Simulation summary

With r2SCAN+rVV10, we obtain for MoMn2P12 (C2/c) an elongation of the equilibrium morphology of 1, a degree of flatness of the equilibrium particle shape of 1.13, a percentage area of the main crystallographic form in the equilibrium habit of 22 %, a ⟨γ⟩_Wulff of 1.69 J/m^2, an energy of formation of a 5 nm nanocrystal of -0.188 eV per atom and an ECS sphericity of 0.938.
With HSE06, we obtain for hexagonal Bi2Ge3O9 (P6_3/m) a formation energy from the elements of -1.54 eV per atom.
With r²SCAN, we obtain for tetragonal Mn7ZnN2 (P4/mmm) a bulk elastic modulus of 135 GPa.
With r²SCAN, we obtain for orthorhombic Sm3AgN (Imma) a formation energy from the elements of -0.84 eV per atom.
Calculations on the point defect Vac_Cd× in rhombohedral Cd4ZnS5 (R3m) with r2SCAN+rVV10 yield a vacancy-induced Δμ_tot of 0.00 μB.
With r²SCAN, we obtain for monoclinic Pb7MnSn8Te16 (Cm) a highest magnetic moment on any atom of 4.53 μB, a μ_0M of 0.00 T and an energy of the lowest non-ferromagnetic order relative to the ferromagnetic state of -5 meV per magnetic atom.
Calculations on BaAg3In3 (Pmmn) with r²SCAN yield an average energy of a set of vacancies of 0.95 eV.
With r2SCAN+rVV10, we obtain for the tetragonal Sr2TeS(001) surface (P4/mmm) a surface energy γ of 0.44 J/m^2.
Calculations on K2Hf2O5 (Pnna) with r²SCAN yield a net magnetic moment μ of 0.00 Bohr magnetons per atom.
With r²SCAN, we obtain for tetragonal Pd3As (I-4) a net magnetic moment μ of 0.00 Bohr magnetons per atom.
Calculations on orthorhombic Y3CoO6 (Cmc2_1) with r2SCAN+rVV10 yield a volume of 13.1 Å3/atom.
Calculations on NbRh (Pmma) with r²SCAN yield a formation energy from the elements of -0.45 eV per atom.
With HSE06, we obtain for cubic Ag3VS4 (P-43m) a calculated E_g (direct) of 1.97 eV and a bandgap calculated with spin–orbit coupling (SOC) of 1.72 eV.
With HSE06, we obtain for orthorhombic Cs2GeTe4 (Pnma) a calculated band gap E_g of 1.13 eV.
With r²SCAN, we obtain for monoclinic CaAsI (P2_1/m) a net magnetic moment μ of 0.00 Bohr magnetons per atom.
Calculations on Ba3V2O8 (R-3m) with r2SCAN+U yield a G of 35 GPa and an elastic modulus of 92 GPa.
With evGW0 from r2SCAN, we obtain for monoclinic Mg6Se5S (C2/m) a minimum direct band gap (evGW0) of 3.92 eV.
With r²SCAN, we obtain for tetragonal Ag4TeSe5 (I4/m) a mass density of 7.24 g/cm^3, a formation energy ΔE_cp relative to the most competing phases of 16 meV/atom, a cohesive energy of 2.72 eV per atom and a total density of states (TDOS) at E_F of 0.45 per eV per atom.
Calculations on orthorhombic WMo (Cmmm) with r²SCAN yield a formation energy from the elements of 0.00 eV per atom.
With r²SCAN, we obtain for orthorhombic Sr2OI2 (Ibam) a bulk elastic modulus of 27 GPa.
Calculations on monoclinic NiIn31S32 (Cm) with HSE06 yield a calculated band gap E_g of 0.89 eV.
With r²SCAN, we obtain for tetragonal GdZrSb (I4/mmm) a volume of 25.9 Å3/atom.
With r²SCAN, we obtain for Nd5Bi3 (P63/mcm) an average energy of a set of vacancies of 1.34 eV.
Calculations on Ba3SiO5 (I4/mcm) with HSE06 yield a calculated E_g (direct) of 5.04 eV.
With r²SCAN, we obtain for the (101) surface of Ti2VPd (P4/mmm) a surface energy γ of 2.10 J/m^2.
Calculations on the tetragonal ScZr2Si2(301) surface (P4/mbm) with r2SCAN+rVV10 yield a surface energy γ of 2.13 J/m^2.
With HSE06, we obtain for Zn3SeS2 (Cc) a calculated E_g (direct) of 2.99 eV and a bandgap calculated with spin–orbit coupling (SOC) of 2.93 eV.
Calculations on monoclinic K2SiSeS2 (C2/m) with r2SCAN+rVV10 yield a net magnetic moment μ of 0.00 Bohr magnetons per atom.
Calculations on La2IrGe (P21/m) with r²SCAN yield a bulk elastic modulus of 71 GPa.
With r²SCAN, we obtain for the hexagonal Ta4AlC3(10-10) surface (P6_3/mmc) a molecular NH3 adsorption energy (DFT, r2SCAN) of -1.11 eV.
With r²SCAN, we obtain for kagome Fe3Sn2 a G of 43 GPa and an elastic modulus of 110 GPa.
With r²SCAN, we obtain for a single strontium impurity atom in monoclinic Ta5NbC6 (C2/m) a ΔH_sol(Sr) of 2.96 eV, a solution energy of Sr referenced to its chemical potential at saturation of 3.24 eV and a misfit volume of Sr of 9.8 Å^3.